Simulation summary

Within the study of a defect (r2SCAN, against HSE06's band edges), C on N's site in Zn3Ga4Al3Ge3N13 (C2221) is found to have an E_form (mid-gap Fermi level, growth conditions favoring the defect) of 2.54 eV.